First-principles data

r2SCAN on HSE06 geometries run on zinc-blende InP (F-43m), Au on In's site, charge +1, spin 3/2, about Td symmetry, nucleus: P with 4 In at 2.56 Å, 10.54 Å from the atom with the most spin, mean of 12 alike (remark: the ground state is unsure; the isotropic part lacks core polarization) finished: A_iso(³¹P) = 3.27 MHz, ³¹P dipolar HFC A_dip (A∥ = A_iso + 2A_dip) = 0.94 MHz
PBEsol on HSE06 geometries run on Ga1 P1, silicon-vacancy pair (Si_{Ga}–V_{P}), charge -1, spin 1/2, about C1 symmetry, nucleus: P with 4 Ga at 2.35 to 2.41 Å, 2.41 Å from the atom with the most spin (remark: a lower, rearranged state exists; the isotropic part lacks core polarization; in a test radical the isotropic part was over 25% off the all-electron value) finished: A_iso(³¹P) = 141 MHz, ³¹P dipolar HFC A_dip (A∥ = A_iso + 2A_dip) = 19.2 MHz
r2SCAN on HSE06 geometries run on zircon (ZrSiO4), fluorine-phosphorus pair (F_{O}–P_{Si}), charge -1, spin 1/2, about C1 symmetry, nucleus: P with 3 O at 1.62 to 1.65 Å, part of the defect, 3.06 Å from the atom with the most spin (remark: this charge is never the stable one; the isotropic part lacks core polarization) finished: A_iso(³¹P) = 274 MHz, ³¹P dipolar HFC A_dip (A∥ = A_iso + 2A_dip) = 13.1 MHz
DD-PBE0 on HSE06 geometries run on α-quartz GeO2, aluminum-phosphorus pair (Al_{Ge}–P_{Ge}), charge +1, spin 1/2, about C1 symmetry, nucleus: P with 4 O at 1.52 to 1.55 Å, part of the defect, 4.12 Å from the atom with the most spin (remark: HSE06, which gave the structure, may spread the hole too far; the isotropic part lacks core polarization) finished: A_iso(³¹P) = -0.52 MHz, ³¹P dipolar HFC A_dip (A∥ = A_iso + 2A_dip) = 0.41 MHz
r2SCAN on HSE06 geometries run on N2 O1 Si2 (Cmc2_1, #36), phosphorus-phosphorus pair (P_{Si}–P_{Si}), charge -1, spin 1/2, about C1 symmetry, nucleus: P with 3 N at 1.53 to 1.69 Å and 1 O at 1.59 Å, part of the defect, 4.84 Å from the atom with the most spin (remark: this charge is never the stable one; the isotropic part lacks core polarization) finished: A_iso(³¹P) = -0.39 MHz, ³¹P dipolar HFC A_dip (A∥ = A_iso + 2A_dip) = 0.24 MHz